Within LAK, rhombohedral As2Mo2O (space group R-3m) (-1.5% [0001] uniaxial strain) is found to have a calculated band gap of 0.0 eV.